At the r2SCAN level, Cu (fcc) sigma-9 (114)[1-10] symmetric tilt boundary containing Zn (Γ = 1/1.08 atoms/nm²) (remark: this method missed its lab check) shows an E_seg,min (from a bulk Cu substitutional site, negative if bound) of -0.08 eV.